{"compound": "clean W(110)", "system": "reaction LaCp3 → LaCp3* (between the inhibitors; LaCp3 = tris(cyclopentadienyl)lanthanum) at a full inhibitor layer of (dimethylamino)trimethylsilane (bound by SiMe3(NMe2) → SiC5H14N* + ½ H2; 2.0 per nm²), 1.48 nm² cell, gas at 10 Pa", "method": "transition-state theory on r²SCAN+rVV10", "remark": "not checked against measurements; from a constrained structure, not a true saddle; may include the layer's own decomposition; other bonds change too; the inhibitors move aside, over an unknown barrier; the product can fall back, so it assumes a further step that takes 1 s; the top is only an upper limit; the top may be a constrained point on the way into the layer; with estimated vibrations", "common logarithm of the net per-site reaction rate in s⁻¹ at 150 °C, competition from other reactions ignored": 4.1}
{"compound": "amorphous HfO₂ with 6.7 OH per 100 Å² of surface", "system": "reaction [C7H7N]H* + Hf(NMe2)4 → [C7H7N]Hf(NMe2)3* + HNMe2 (Hf(NMe2)4 = tetrakis(dimethylamido)hafnium) at a full inhibitor layer of p-toluidine (bound by toluidine + OH* → C7H8N* + H2O; 4.2 per nm²), 1.19 nm² cell, gas at 10 Pa", "method": "transition-state theory on HSE06-D3(BJ)//r²SCAN+rVV10", "remark": "not checked against measurements; from a constrained structure, not a true saddle; one patch of a glass that a learned potential made; the final products' energy is unknown; with estimated vibrations", "common logarithm of the net per-site reaction rate in s⁻¹ at 150 °C, competition from other reactions ignored": -58.5, "common logarithm of the net per-site reaction rate in s⁻¹ at 250 °C, competition from other reactions ignored": -48.8, "common logarithm of the net per-site reaction rate in s⁻¹ at 350 °C, competition from other reactions ignored": -42.2}